{"formula": "wurtzite BeO", "sg": "P63mc", "case": "Ir on Be's site", "xc": "r²SCAN with HSE06 band edges", "remark": "spin-orbit coupling matters here, and is left out; less sure for a partly filled d or f shell; an unsure finite-size correction; the host's gap may be too narrow", "transition level above valence band (-3/-5) [eV]": 8.49, "transition level below conduction band (-3/-5) [eV]": 1.08}
{"formula": "the reaction Si2H6* → SiH3SiH2* + H* on Ru(0001) precovered with 11.8 F per nm²", "case": "1.02 nm² cell", "xc": "harmonic transition-state theory on optB88-vdW//rev-vdW-DF2", "remark": "the same calculation in rev-vdW-DF2 missed its lab check on clean surfaces' barriers; the barrier may be too high, as the path starts above the reactants' lowest state; any barrier to entering the layer is left out; an earlier saddle may be higher", "log10 of the reaction probability per collision from the gas (300 °C, if the layer doesn't block it)": 0.0}
{"formula": "interstitial H near the interface of Si3N4 on the polar faces of GaN", "case": "3.7 Å into the GaN from interface 1, the Ga face, (0001), of GaN against Si3N4, bonded to 1 N at charge +1, bonded to 2 Ga at charge -1, Fermi level at the VBM of GaN, against H2 molecules", "xc": "HSE06", "remark": "one site in one model; its depth differs with its charge; not checked against measurements", "formation energy (charge -1) [eV]": 4.89}
{"formula": "initially clean asymmetric-dimer Si(100)-p(2×2) with Br added to a coverage of 3.4 × 10¹⁴ atoms/cm²", "case": "recoil ejection of SiBr from the surface, kick along the outward normal to the group SiBr as a whole, which has 3 Si-Si bonds to the surface and whose Si lies 2.08 Å below the highest atom, 1.18 nm² cell at 0 K, one trajectory after a recoil of 17.28 eV", "xc": "r²SCAN molecular dynamics", "gain in potential energy (at 9.41 fs) [eV]": 0.92, "gain in potential energy (at 19.28 fs) [eV]": 2.69, "gain in potential energy (at 29.45 fs) [eV]": 4.35, "gain in potential energy (at 40.01 fs) [eV]": 5.34, "gain in potential energy (at 52.92 fs) [eV]": 6.39, "gain in potential energy (at 64.63 fs) [eV]": 7.33}